{"formula": "Hf3Al3C5", "sg": "P63/mmc", "xc": "r²SCAN", "spin polarization of the current (negative for minority spin) [%]": 0.00, "minimum plasma frequency over all directions [eV]": 0.56, "largest principal plasma frequency [eV]": 4.43, "ρ × λ [10⁻¹⁶ Ω m²]": 33.0, "minimum ρλ over the transport axes [10⁻¹⁶ Ω m²]": 22.2, "RMS Fermi velocity vF,rms [10⁵ m/s]": 8.85}
{"formula": "Ga3Ti", "sg": "I4/mmm, no. 139", "xc": "r²SCAN", "spin polarization of the current (negative for minority spin) [%]": 0.00, "minimum plasma frequency over all directions [eV]": 3.14, "largest principal plasma frequency [eV]": 4.74, "ρ × λ [10⁻¹⁶ Ω m²]": 18.5, "minimum ρλ over the transport axes [10⁻¹⁶ Ω m²]": 15.3, "worst-axis ρλ product [10⁻¹⁶ Ω m²]": 31.8}